First-principles data

Task: estimate the LC-ωPBE result for cubic magnesium silicide (structure from r2SCAN relaxation).
Answer: theoretical bandgap energy 4.2 eV
In experiments on it, the band gap is 0.77 eV (cubic).